{"compound": "TaCo₂Te₃", "space_group": "P2₁/m", "method": "r2SCAN+rVV10", "atomic volume [A^3/atom]": 23.0}
{"compound": "Ca₂MgTe₃", "space_group": "Immm", "method": "PBEsol", "atomic volume [A^3/atom]": 29.5}
{"compound": "V₂CS₂", "space_group": "P3̄m1", "method": "rVV10", "atomic volume [A^3/atom]": 13.9}
{"compound": "Sr₂CuS₃", "space_group": "Immm", "method": "MACE-MPA-0 (machine-learned potential)", "atomic volume [A^3/atom]": 24.2}
{"compound": "SrLa₃Ag₂Zn₂", "space_group": "Cm", "method": "PET-MAD-S 1.6 (machine-learned potential)", "atomic volume [A^3/atom]": 28.3}
{"compound": "Hf₄Zr₂CO₂", "space_group": "C2/m", "method": "SevenNet-0 (machine-learned potential)", "atomic volume [A^3/atom]": 16.0}
{"compound": "Y₂Ta₃NbGe₄", "space_group": "C222", "method": "PET-OMAD-S (machine-learned potential)", "atomic volume [A^3/atom]": 19.0}
{"compound": "Co5PtNi2", "space_group": "Cm", "method": "PET-OMat-S (machine-learned potential)", "atomic volume [A^3/atom]": 11.6}
{"compound": "Fe₄Co₈In₃Ga", "space_group": "Pm3̄m", "method": "r2SCAN", "atomic volume [A^3/atom]": 12.7}
{"compound": "Ti4MoAl3", "space_group": "I4/mmm", "method": "PBEsol", "atomic volume [A^3/atom]": 15.6}
{"compound": "Ag₆Cu₃Al₂Sn₄", "space_group": "C2/m", "method": "r2SCAN+D3(BJ)", "atomic volume [A^3/atom]": 18.6}
{"compound": "W4Ni3", "space_group": "Cm", "method": "r2SCAN", "atomic volume [A^3/atom]": 13.8}
{"compound": "LaRh₂CoGa₄", "space_group": "R3̄m", "method": "PBEsol", "atomic volume [A^3/atom]": 16.4}
{"compound": "TiAlIr₂Co₈", "space_group": "P4̄m2", "method": "PBEsol", "atomic volume [A^3/atom]": 11.7}
{"compound": "CaIrZn2", "space_group": "Cmcm", "method": "PBEsol", "atomic volume [A^3/atom]": 18.1}
{"compound": "HfRu₂Ge", "space_group": "Fm3̄m", "method": "PBEsol", "atomic volume [A^3/atom]": 14.8}